hydroxylated α-cristobalite SiO2(101) (single silanols, 4.9 OH/nm²), surface O atom (bonded to Si, and to Hf of the adsorbate; 0.4 Å below the adsorbate-free surface's top heavy atom) beside the adsorbed product of the step O-Hf(NEt2)3* + H → O-Hf(NEt2)2(NEtCHMe)* + H2 (earlier: Hf(NEt2)4 binds at O-H and loses NEt2 as HNEt2), adsorbed at an areal density of 0.61/nm² by r2SCAN+rVV10 (remark: the product may have lower forms) => length of the O–Si bond 1.59 Å, surface–adsorbate O–Hf bond length 1.99 Å